First-principles data

compound; case; functional; breaking Zn-O bond distance at the TS [Å]; rigid-slab imaginary frequency at the first-order saddle point, given as a positive number [cm⁻¹]; Q_ads^TS (Bader, net) [e]; ZPE correction to Ea,fwd [eV]
Zn(acac)* → Zn* + acac* on the Rh(111) surface; acac: acetylacetonate; rev-vdW-DF2; 2.79; 27; -0.42; -0.05